Simulation summary

1. Co(CO)2* dissociation into Co(CO)* and CO* on the Co/Si-terminated CoSi(100) surface: harmonic transition-state theory on rev-vdW-DF2 (remark: this method missed its lab check on barriers; no saddle was found on the path) log10 k_fwd (s⁻¹) at 200 °C 9.2, log10 k_fwd (s⁻¹) at 300 °C 10.0, log10 k_fwd (s⁻¹) at 400 °C 10.6, log10 kb (s⁻¹ per site, unit coverages) at 300 °C 10.6
2. freestanding (100)-oriented antipolar Pbca ZrO2 thin film with a thickness of 5 cation layers, Miller indices referred to a 10.1 × 5.3 × 5.1 Å cell, clean surface: r²SCAN+rVV10 (remark: not checked against measurements; it may have no barrier to the lower form; only metastable) cation interlayer distance d_1,2, counted from the higher-vacuum-level face 2.282 Å, cation interlayer distance d_2,3, counted from the higher-vacuum-level face 2.714 Å, cation interlayer distance d_3,4, counted from the higher-vacuum-level face 2.531 Å, cation interlayer distance d_4,5, counted from the higher-vacuum-level face 2.652 Å
3. Ge-centred dangling bond with Si₂Ge back-bonds near the SiO2/Si0.5Ge0.5(001) interface with Si0.5Ge0.5 at its own relaxed lattice constant, 1.4 Å into the Si0.5Ge0.5 from interface 1, total charge 0, reaction: Ge-H → bare Ge + H in a nearby bond: DFT (r2SCAN) (remark: one path at one site in one model; the same calculation in HSE06 missed its lab check) forward activation energy 2.14 eV, ETS − EFS 0.55 eV, EFS − EIS 1.59 eV
4. Si(100)-(2×1) slab with one OH at the same end of every dimer in a row and one H at the opposite end, C atom (in C3H6O2; bonded to 3 H and C) of reacted EtCOOH (inserted into a surface Si-Si bond), θ = 0.85 nm⁻²: r²SCAN on r²SCAN+rVV10 geometries (remark: other products may be lower) Bader charge on C in the ground state -0.06 e, q_Bader(C) with the core hole (hole charge included) -1.10 e, adsorbate Bader electron gain in the core-hole state (overstates charge transfer) 0.16
5. planar-constrained hexagonal h-GaN with 25% of the cations replaced by Zn and 25% by Ti, zero pressure, one Ga24Zn12Ti12N48 SQS: HSE06 on r²SCAN+rVV10 geometries (remark: not checked against measurements) energy relative to the wurtzite phase 236.6 meV per formula unit
6. reaction Mo(CH2CHCH2)Cp(CO)2* → Mo(CH2CHCH2)Cp(CO)* + CO* on Mo(110): harmonic transition-state theory on RPBE//rev-vdW-DF2 (remark: it probably has a faster way to split) log10 k_fwd (s⁻¹) at 200 °C 8.7, log10 k_fwd (s⁻¹) at 300 °C 9.5, log10 k_fwd (s⁻¹) at 400 °C 10.0, log10 kb (s⁻¹ per site, unit coverages) at 300 °C 5.8, log10 of the reaction probability per gas-surface collision at 300 °C 0.0
7. amorphous Si3N4 with 4.3 NH2 and 4.3 NH per nm², carrying the product of N-H* + Mo(NtBu)2(NMe2)2 → N-Mo(NtBu)2(NMe2)* + HNMe2, reaction Mo(NtBu)2(NMe2)* + H2 → MoH(NtBu)2* + HNMe2, 2.33 nm² periodic slab, gas held at 10 Pa: transition-state theory on r²SCAN+rVV10 (remark: not checked against measurements; its edge-sharing tetrahedra may be unusually reactive; one patch of a glass that a learned potential made; the adsorbed and transition states count from slightly different forms of the surface; the reference surface relaxed to a lower form; the slab has a lower form) Ea(from adsorbed state, 250 °C) in the Arrhenius rate law 1.31 eV, log10(A / s⁻¹) for the reaction from the adsorbed state at 250 °C 10.1, base-10 logarithm of the unimolecular rate constant from the adsorbed state in s⁻¹ at 250 °C -2.5
8. aqueous [Co(C2O4)(H2O)4]⁺, octahedral, singlet, ligand bound by 2 carboxyl O; ligand, in any protonation state: oxalate: B3LYP-D4/C-PCM with 12 explicit outer waters mean length of the Co–O bonds to the ligand's carboxyl donors 1.891 Å, average Co–O distance to the coordinated water molecules 1.930 Å, number of hydrogen bonds donated to outer-sphere water molecules 8, no. of H-bonds accepted from outer H₂O 3
9. am-InGaZnO4, Ga atom (neighbours O at 1.88, 1.90, 1.96 and 2.00 Å; H at 1.68 Å; nearest metal In at 2.95 Å; 1.68 Å from the defect) at an O vacancy holding two H (charge +2; as one H on metal and a hydroxyl; the missing O was bonded to 2 In, 1 Ga and 1 Zn; nearest metals Ga at 2.0 Å, In at 2.2 Å, Zn at 2.5 Å, In at 2.5 Å and Zn at 3.2 Å): DFT (r2SCAN) (remark: such values missed their lab check; a learned potential made the glass) ⁷¹Ga quadrupolar coupling constant C_Q -8.9 MHz, ηQ 0.68
10. Al3Sc intermetallic [Pm-3m], random distribution of interstitial hydrogen, 2.9 per 100 host sites, initial site from a DFT search, static lattice, directionally averaged: r²SCAN + Kubo-Greenwood on PBEsol geometries (remark: not checked against measurements; the extrapolation to zero broadening is over 20% unsure; the interstitials may not be on their most stable site; another site could change it twofold or more) ρ0 5.5 μΩ cm, residual resistivity per unit defect concentration 1.9 μΩ cm per % of sites
11. cobalt interstitial in amorphous Si2N2O, charge 0 e, most stable site in each amorphous cell, cell-averaged: DFT (r2SCAN) (remark: not checked against measurements; a learned potential made the glass; the guest binds to a flaw of the glass in some cells; the glass settled further in some cells) E_sol (ref. bulk Co) 1.73 eV, solution energy referenced to the isolated Co atom -2.90 eV
12. a-In-Ga-O (cation ratio In:Ga = 1:5), Ga atom (bonded to 4 O; to 5 O without the defect; 2.20 Å from the defect) at an O vacancy (charge +2; the missing O was bonded to 1 In and 3 Ga; nearest metals In at 2.0 Å, Ga at 2.2 Å, Ga at 2.4 Å, Ga at 2.8 Å and Ga at 3.3 Å): DFT (r2SCAN) (remark: such values missed their lab check; a learned potential made the glass; includes a lasting rearrangement of the glass) ⁷¹Ga quadrupolar coupling constant C_Q 18.0 MHz, ηQ 0.57
13. HfO2 [Pca21], C on O's site, charge +1, spin 1/2, on the O site with 4 Hf at a mean 2.18 Å, about C1 symmetry, nucleus: O with 1 C at 1.44 Å and 4 Hf at 2.13 to 2.74 Å, 1.44 Å from the atom with the most spin: r²SCAN on HSE06 geometries (remark: the electron may be partly the host's own; in a test radical the isotropic part was over 25% off the all-electron value) Fermi contact hyperfine coupling a_iso of ¹⁷O -22.0 MHz, anisotropic ¹⁷O hyperfine coupling constant b (A∥ = a + 2b) -17.0 MHz
14. gas-phase dissociative ionization e⁻ + AlH3(py) → AlH2(py)⁺ + H + 2 e⁻, py: pyridine: ωB97M-V//ωB97X-D3(BJ) (remark: not checked against measurements) thermochemical threshold at 0 K 8.58 eV
15. thermal ALD of Ru on Ru(0001) from Ru(acac)3, then CH3CH(CH3)OH, doses: 10 Pa for 2 s then 100 Pa for 10 s, with 5 s purges, acac: acetylacetonate: a mean-field microkinetic model on rev-vdW-DF2 (worse than guessing on published processes) (remark: this model missed its lab check; the model has no sink for the precursor's carbon, so any that stays limits growth; no growth of Ru, with solid C favoured; that may be false, as this functional puts deposition too far uphill) net Ru deposition per ALD cycle at 200 °C 0.00 atoms/nm², net Ru deposition per ALD cycle at 300 °C 0.00 atoms/nm², net Ru deposition per ALD cycle at 400 °C 0.00 atoms/nm²
16. transition state for diffusion of N into the Si-terminated C54-TiSi2(111) surface, axes a < b < c, the most weakly bound atom of an adsorbed layer of 4.4 N atoms/nm² (3 per cell), with the others left on the surface, between its most stable site up to 2.15 Å deep and that 2.15 to 4.3 Å deep: rev-vdW-DF2 (remark: the clean surface is partly reconstructed) maximal host-lattice displacement u_max produced jointly by all N atoms in the cell 0.66 Å, total host strain energy E_strain from all N atoms in the cell 2.01 eV